Calculated properties

vdW-DF2 predicts that MoCl5 adsorbed on bare Pt(111) (coverage 0.94 per nm², intact) (remark: the slab relaxes otherwise than in r2SCAN+rVV10; may include a relaxation of the slab itself) has a length of the shortest adsorbate-to-surface Mo-Pt bond of 2.52 Å.